According to r2SCAN, Ru (Fm3̄m, #225) ([112̄] shear on (111) at fixed hydrostatic p = 8 GPa, other σij relaxed, σ and ε taken with respect to the unsheared state at p) has a ΔH_strain at 1.4% shear strain of 1.3 meV/atom, a ΔH_strain at 3.5% shear strain of 8.1 meV/atom and a ΔH_strain at 7% shear strain of 32.2 meV/atom.